Computed values

crystal	system	method	remark	ΔQ (+2/+1) [amu^½ Å]	largest shift in atomic position between the relaxed +2 and +1 charge states [angstrom]
4H-SiC	Cl atom occupying a C lattice site complexed with a Si vacancy (Cl_C–V_Si), on a hexagonal Si lattice site and a quasi-cubic C lattice site, total spin moment 1 μB in the +2 charge state and 2 μB in the +1 charge state	HSE06	the spin is unsure; may be a broken-symmetry spin state	0.79	0.08